DFT results

| Formula | Symmetry | Method | Density ρ [g/cm3] | ΔE vs. competing phases [meV atom⁻¹] |
|---|---|---|---|---|
| (C6H4O2)(Cl2) | P-1 | r2SCAN+D4 | 1.50 | 408 |